Calculated properties

LDA gives tetragonal Zr2Si (space group I4/mcm, No. 140) (+4.5% biaxial strain parallel to (001)) a mean density of states in a window of roughly ±0.2 eV centred on E_F of 0.463 states/eV per atom.